DFT results

2D SiGeTe2 (SnS prototype), top Si+Te, bottom Ge+Te, PE phase, fixed FE cell by HSE06 on r2SCAN+rVV10 geometries (remark: not checked against measurements) => total energy minus that of the polar form 174.62 meV per 4-atom cell
amorphous oxide of Ga and Zn in the atomic ratio 1:2, Zn atom (bonded to 4 O; 3.01 Å from the defect) at an O vacancy holding one H (charge -1; as H on metal; the missing O was bonded to 1 Ga and 3 Zn; nearest metals Zn at 1.7 Å, Ga at 1.9 Å, Zn at 1.9 Å, Zn at 2.0 Å and Zn at 3.5 Å) by LAK on r2SCAN geometries (remark: such values missed their lab check; a learned potential made the glass; it may ionize in a larger cell; metals trap two of the electrons, and in HSE06 such forms are almost never as stable as charge +1) => C_Q(⁶⁷Zn) 14.5 MHz
Rh(111) + 12.1 I/nm² (adsorbed on the bare surface), reaction 1/2 I2(g) → I(surface), 0.75 nm² surface cell by r2SCAN+rVV10 (remark: this method missed its lab check; a rebuilt layer, which a real surface needn't reach; r2SCAN+rVV10's magnetism here may be an artefact) => mean differential reaction energy over the range from zero to this coverage -1.25 eV, average reaction energy from 8.0 per nm² to this coverage -0.47 eV
amorphous oxide of Ga and Zn in the atomic ratio 1:1, O atom (bonded to 2 Ga and 2 Zn at 1.88 to 2.06 Å), pristine, quenched model 3 by HSE06 on r2SCAN geometries (remark: such values missed their lab check; a learned potential made the glass; the sign means little, as η is near 1) => NQCC C_Q for ¹⁷O 3.21 MHz
Ta(NtBu)(NEt2)3 adsorbed on Si(111), with one Cl on each top Si atom, molecular adsorption, coverage 0.65 nm⁻² by RPBE-D3//r2SCAN+rVV10 (remark: not checked against measurements; the gap nearly closes, so it's sensitive to the cell and method) => adsorption energy, defined as E(adsorbate/surface) − E(surface) − E(free adsorbate) -0.73 eV
OH-terminated α-cristobalite SiO2(101) with 4.9 single Si-OH groups per nm², band of the bend of OH bonded to Si and Y (one mode per cell) at the reacting site before the step Y-O-H* + HfCl4 → Y-O-HfCl3* + HCl (earlier: YCp3 binds at O-H and loses Cp as CpH, then H2O replaces the grafted group's Cp with OH, releasing CpH (twice)), cell area 1.6 nm² by rev-vdW-DF2 (remark: such values missed their lab check in r2SCAN+rVV10; one OH had gained or lost an atom beforehand, which the equation doesn't show) => ν̃_harm 911 cm^-1
wurtzite GaN [P63mc], Cd on Ga's site next to a vacancy of Ga, net spin 0 μB at charge 0 and 1 μB at charge -1, in a metastable form at charge -1 by HISS (remark: the same atoms are lower as another defect; a lower electronic state was found; from an extrapolated curve; such barriers missed their lab check, and real ones can be far lower) => classical hole capture barrier at charge -1 from the configuration coordinate diagram 0.32 eV
reaction TiCp2* → Ti(cyclo[CCHCHCHCH])(Cp)* + H* on Si-terminated TiSi(210) (axes b < c < a) by optB88-vdW//rev-vdW-DF2 (remark: this method puts whole depositions too far uphill; the surface itself rearranges; an adsorbate's ring lies on the surface, and has nearly left its metal) => reaction energy relative to isolated adsorbed species, without coadsorbate interactions -0.27 eV
o-Hf0.5Zr0.5O2(100) on a-SiO2, O atom (bonded to 1 O at 1.46 Å, 2 Hf at 2.10 to 2.29 Å and 1 Zr at 2.21 Å; 2.5 Å from the defect's centre; 2.1 Å into the orthorhombic Hf0.5Zr0.5O2 from the interface) at an O vacancy with added 2 F (charge +2; 0.3 Å into the orthorhombic Hf0.5Zr0.5O2 from the interface) in a stack by r2SCAN ΔSCF on HSE06 geometries (remark: atoms' shifts narrowly missed their lab check; one small model of the interface; the alloy is an ordered stand-in; the defect has rebonded away from its first site; a final state kept from drawing electrons into an empty level) => change in the same atom's O 1s binding energy on introducing the defect 3.31 eV
a-SnO2, reaction Sn-O + H2O → Sn-OH + H-O of one molecule with one Sn-O bond, attack on the Sn of an SnO5 unit at one 1.93 Å bond chosen for a low saddle point, leaving O shared by 2 Sn with a bridging angle of 128° by r2SCAN+rVV10 (remark: a learned potential made the glass; the attacked bond doesn't fully break) => zero-point energy correction to the transition-state energy relative to the free gas and the empty glass 0.03 eV
adsorbed CF2 on bare Nb(110), molecular adsorption, coverage 0.81 nm⁻² by r2SCAN+rVV10 (remark: at best metastable, as a reacted form is lower in r2SCAN+rVV10) => shortest bond from adsorbate C to surface Nb 2.13 Å, shortest bond from adsorbate F to surface Nb 2.35 Å, largest change in carbon-fluorine bond length on adsorption 0.125 Å
bare Ge(100), with buckled dimers (p(2×2)), band of the C-H stretch of CH3 bonded to N (the 3rd highest in wavenumber of 3 such; one mode per cell) at the reacting site after the step Hf(NMe2)4 → Hf(NMe2)3* + NMe2*, 1.3 nm² cell by DFT (PBEsol) (remark: not checked against measurements; another conformer than in r2SCAN+rVV10; the product may have lower forms; rough, from few k-points) => total in-plane IR intensity per cell (both components added) 29 km/mol
HCHO* → CH2* + O* step on the (0001) facet of Ru precovered with 1.3 DMPD per nm², 1.59 nm² cell, dmpd: 2,4-dimethylpentadienyl by optB88-vdW//rev-vdW-DF2 (remark: not checked against measurements) => reaction energy relative to isolated adsorbed species, without coadsorbate interactions -0.90 eV
hydroxylated β-Ga2O3(010), with 5.8 terminal OH and 5.8 bridging OH per nm², reaction O-H* + Ti(NMe2)4 → O-Ti(NMe2)3* + HNMe2 (first ligand exchange), 1.37 nm² cell by ωB97M-V//r2SCAN+rVV10 (remark: r2SCAN+rVV10 missed its lab check on barriers; a lower path may exist) => activation energy from the adsorbed state 0.17 eV, TS energy vs. separated reactants -0.94 eV, reverse activation energy from the adsorbed products 0.88 eV, overall activation energy, largest rise from any state to a later one, with desorption included 0.40 eV
amorphous Si2N2O surface with 1.7 nm⁻² NH2, 3.4 nm⁻² OH and 3.4 nm⁻² NH, recoil ejection of H from the surface, outermost H atom with 1 H-N bond to the surface, recoil along the outward surface normal, 1.18 nm² cell, 0 K by r2SCAN molecular dynamics (remark: not checked against measurements; a learned potential made the glass) => threshold recoil energy Eth 5.50 eV, ratio of threshold recoil energy to frozen-atom removal energy 1.09
a 5-atom Zn cluster on bare β-Si3N4(0001), lowest heaped or upright form by r2SCAN+rVV10 (remark: the surface is metastable, as it has a lower form) => r_min(Zn-Zn) within the cluster 2.44 Å, d_min to surface N 1.92 Å, sum of the Bader charges of the cluster atoms 1.67 e, net spin magnetization of the cluster by Hirshfeld partitioning 0.0 μ_B, adhesion energy of the cluster to the support, without cluster relaxation energy (positive = attractive) 8.93 eV
a-In–Ga–Zn–O with cation ratio In:Ga:Zn = 2:2:1, metal with a share of the trapped electrons at interstitial H (charge -1; with two electrons trapped on metals) by r2SCAN ΔSCF (remark: not checked against measurements; a learned potential made the glass; without the cell's charged background, about 0.2 eV higher per unit of positive charge; some sites may ionize in a larger cell; some sites aren't minima in HSE06; some sites include a lasting rearrangement of the glass; most sites are probably less stable than at charge +1) => average In 3d binding energy shift for 40 sites occupied by In, with respect to the In average in the defect-free film -0.39 eV, min. ΔBE(In 3d) (40 In sites, vs. mean In BE of the defect-free film) -0.88 eV, highest In 3d core-level shift among 40 In sites, relative to the mean In 3d binding energy of the defect-free film 0.04 eV
hafnium oxide [Pca21], N_{O}–Ta_{Hf} center, charge +2, at a 3-fold site of O, C1 symmetry, local vibrational mode: the only one by RPBE at r2SCAN's lattice (remark: its lab check passed, but had no case like this; may lie within the host's longitudinal optical band) => ν_harm 797 cm^-1
amorphous oxide of In and Ga in the atomic ratio 3:1, In atom (bonded to 6 O; to 5 O without the defect; 2.52 Å from the defect) at interstitial H (charge +1; as a hydroxyl; nearest metals Ga at 2.5 Å, In at 2.5 Å, Ga at 2.7 Å, In at 2.7 Å and Ga at 3.0 Å) by LAK on r2SCAN geometries (remark: such values missed their lab check, which had only other elements; a learned potential made the glass; includes a lasting rearrangement of the glass) => ¹¹⁵In nuclear quadrupole coupling constant (C_Q) 302 MHz
Ge_Ti-doped TiO2 anatase (I41/amd) at 6.25% Ti-site occupancy (1.8×10^21 cm^-3), periodically repeated neutral dopants, lattice constants fixed at the undoped r2SCAN values, no SOC by r2SCAN meta-GGA (remark: not checked against measurements) => rms electron–defect scattering matrix element of the dopant multiplied by supercell volume Ω, for q = 0.66 Å⁻¹ at 0.12 eV from the conduction band edge 39 eV Å³
tin disulfide [P-3m1], 1T phase, slip plane (0001), shear direction [1-100], remaining stresses relaxed to zero by r2SCAN+rVV10 (remark: the indices depend on the axes' setting, which may be turned 180° about c from the usual one) => Cauchy shear stress at 8.6% shear strain 0.37 GPa, Cauchy shear stress at 9.2% shear strain 0.36 GPa, Cauchy shear stress at 10.5% shear strain 0.35 GPa, Cauchy shear stress at 14% shear strain 0.25 GPa
the reaction OH* → H* + O* on Si-terminated IrSi(011) (axes b < a < c) precovered with 15.3 Si per nm², 1.57 nm² cell by harmonic transition-state theory on optB88-vdW//rev-vdW-DF2 (remark: the same calculation in rev-vdW-DF2 missed its lab check on clean surfaces' barriers; the barrier may be too high, as the path starts above the reactants' lowest state; the surface itself rearranges; the layer is metastable) => log10(kf/s⁻¹) at 200 °C 5.6, log10(kf/s⁻¹) at 300 °C 6.7, log10(kf/s⁻¹) at 400 °C 7.5
reduced-density amorphous InGaZnO4 (ρ = 5.24 g cm⁻³), O vacancy holding one H (charge 0; as H on metal; the missing O was bonded to 1 In and 2 Zn; nearest metals Zn at 1.6 Å, Zn at 2.0 Å, In at 2.1 Å, Zn at 3.8 Å and In at 4.0 Å) by HSE06 hybrid DFT (remark: not checked against measurements; a learned potential made the glass; it may ionize in a larger cell) => energy relative to the average of the two neighboring charge states (positive if this form is never stable) 0.24 eV
amorphous oxide of In and Ga in the atomic ratio 2:1, Ga atom (neighbours O at 1.88, 1.94, 1.98 and 2.04 Å; H at 1.67 Å; nearest metal In at 3.17 Å; 1.67 Å from the defect) at an O vacancy holding one H (charge -1; as H on metal; the missing O was bonded to 3 In and 1 Ga; nearest metals In at 1.9 Å, Ga at 2.1 Å, In at 2.1 Å, In at 2.6 Å and In at 3.3 Å) by r2SCAN meta-GGA (remark: not checked against measurements; a learned potential made the glass; the structure isn't a minimum in HSE06; it may ionize in a larger cell; metals trap two of the electrons, and in HSE06 such forms are almost never as stable as charge +1; without the cell's charged background, about 0.2 eV higher per unit of positive charge; with the core hole its sign may differ) => initial-state Ga 1s core-level shift (CLS) from the mean Ga binding energy in the defect-free film 0.20 eV, defect-induced initial-state shift in the Ga 1s binding energy of the same atom -0.06 eV